Calculated properties

Al1 C2 Hf1 Nb2 in P6_3/mmc
functional: r2SCAN meta-GGA
density of states within about 0.4 eV of the Fermi level: 0.283 states/eV per atom